We ran r2SCAN ΔSCF on r2SCAN+rVV10 geometries on a surface Zn atom (bonded to 3 O, and to N of the adsorbate; 1.2 Å below the adsorbate-free surface's top heavy atom) beside the adsorbed product of the step O-H* + Sn(NMe2)4 → O-Sn(NMe2)3* + HNMe2 on hydroxylated (0001) surface of wurtzite ZnO with 5.6 bridging OH groups per nm² (coverage 0.92 per nm²) (remark: its lab check passed, but had no case like this; the slab has an unscreened polarization field; the product may have lower forms) and found that its final-state (screening) contribution to the Zn 2p3/2 binding energy shift from the substrate line is -0.03 eV.